rhombohedral CoPdSi4 (space group R-3m), neutral Va_Pd, supercell of 24 atoms by r²SCAN -> average outward movement of the atoms coordinating the defect site -0.164 Å, largest displacement magnitude among host-lattice atoms 0.230 Å
orthorhombic Cd2Sn4Se5S (space group Cmmm) by r²SCAN+rVV10 -> ΔH_f -0.50 eV atom⁻¹
trigonal In5GaAs6 (space group P3m1), neutral Va_As (site 3 of 6), pure-element reservoirs, 36-atom supercell by r²SCAN+D3(BJ)-ATM -> formation energy 2.80 eV
Fe11Si (space group Cmmm) by MACE-MPA-0 (machine-learned potential) -> bulk modulus K 198 GPa